Simulation summary

formula & space group & system & experiment & theory & remark & result \\
\hline
FePdP & P4/nmm & - & - & DFT (PBEsol) & - & net magnetic moment μ 0.00 Bohr magnetons per atom \\
GaB$_{2}$ & P6/mmm, No. 191 & - & - & vdW-DF3-opt1 & - & lowest zone-center optical phonon frequency (negative if imaginary) 83.36 cm⁻¹ \\
InSbSe$_{2}$ & P4/mmm, No. 123 & - & - & MACE-MPA-0 (machine-learned potential) & - & average volume per atom 26.4 Å3/atom \\
PtPdSr$_{2}$ & R3m, No. 160 & in the unit cell of Sr$_{2}$PdCu & - & HSE06 hybrid DFT & - & density of electronic states g(E) within roughly 0.2 eV on either side of the Fermi level 0.555 states/eV per atom; Fermi velocity averaged over the Fermi surface 2.829 10⁵ m/s \\
AlScN$_{2}$ & C2/m, No. 12 & [100] axis strained uniaxially by +1% & - & r2SCAN meta-GGA & - & lattice constant a 10.17 Å; lattice constant b 3.031 Å; c lattice constant 5.281 Å; crystal density 4.140 g/cc; mean nearest-neighbour distance 2.099 Å; minimum first-shell coordination distance d$_{min}$ of Sc 2.134 Å \\
InCr$_{2}$B$_{2}$ & Cmmm, No. 65 & [010] axis strained uniaxially by +3% & - & r2SCAN meta-GGA & - & density of electronic states g(E) within roughly 0.2 eV on either side of the Fermi level 0.696 states/eV per atom; strain energy 5.131 meV atom⁻¹; uniaxial tensile stress (negative in compression) 5.018 GPa \\
Al5AsSb4 & R3m & - & - & rMGGAC & - & calculated band gap 1.53 eV \\
Hg$_{3}$Zn$_{5}$S$_{8}$ & P3m1, No. 156 & in the unit cell of Cd$_{5}$Hg$_{3}$S$_{8}$ & - & r2SCAN meta-GGA & - & calculated band gap 0.56 eV \\
Sn$_{3}$SeS$_{5}$ & P3m1, No. 156 & (0001) in-plane biaxial strain of +0.75% & - & LDA (VWN) & - & calculated minimum vertical band gap 1.065 eV \\
NaZnSH & R-3m & - & - & optB88-vdW & - & average volume per atom 16.7 Å3/atom \\
BaLaCoO4 & I4mm & - & - & AM05 & - & average volume per atom 13.8 Å3/atom \\
Cu$_{2}$Be & I4/mmm, No. 139 & - & - & AM05 & without LO-TO splitting & highest-frequency Γ mode without LO–TO splitting 470 cm⁻¹ \\
AlHf$_{2}$ & I4/mmm, No. 139 & - & - & HSE06 hybrid DFT & without LO-TO splitting & highest-frequency Γ mode without LO–TO splitting 267 cm⁻¹ \\
Zr4RhGa & I422 & - & - & PET-OMat-S (machine-learned potential) & - & lowest zone-center optical phonon frequency (negative if imaginary) 66.88 cm⁻¹ \\
L12 TiPd3 & Pm-3m & -0.75% biaxial strain in the (111) plane & - & OFR2 & doubtful: the average over energy may be far from the value at the Fermi level itself, and can even change the other way & density of electronic states g(E) within roughly 0.2 eV on either side of the Fermi level 0.477 states/eV per atom \\
Ag2InGaSSe3 & P1 & - & - & HISS & - & calculated band gap 1.86 eV \\
LuSiS & P4/nmm, No. 129 & - & - & r2SCAN+SOC & - & calculated band gap 0.00 eV \\
SnCu$_{4}$GeS$_{6}$ & Cm, No. 8 & (100) in-plane biaxial strain of +1% & - & DFT (PBEsol) & - & lattice constant a 6.457 Å; lattice constant b 11.34 Å; c lattice constant 6.558 Å; crystal density 4.656 g/cc; mean nearest-neighbour distance 2.278 Å; minimum first-shell coordination distance d$_{min}$ of S 2.256 Å \\
SnCoCl$_{6}$ & R$\bar{3}$, No. 148 & - & - & DFT (PBEsol) & - & bulk elastic modulus 30 GPa \\
Ni$_{5}$Ti & Cmmm, No. 65 & - & - & MACE-MPA-0 (machine-learned potential) & - & lowest zone-center optical phonon frequency (negative if imaginary) 151.7 cm⁻¹ \\
Nb6W & C2/m & - & - & HSE06 hybrid DFT & - & calculated band gap 0.00 eV \\
AlAsO$_{4}$ & Cmmm, No. 65 & - & AlAsO4 (P3121): formation enthalpy -1431.1 kJ/mol (298.15 K) & HSE06 hybrid DFT & doubtful: it includes the strain energy of another functional's geometry & formation energy -2.08 eV per atom \\
PdAu$_{4}$La & F$\bar{4}$3m, No. 216 & - & - & HISS & - & density of electronic states g(E) within roughly 0.2 eV on either side of the Fermi level 0.476 states/eV per atom \\
Sc2MnCo2Sn & P-3m1 & - & - & PBEsol+DMFT & - & calculated band gap 0.00 eV \\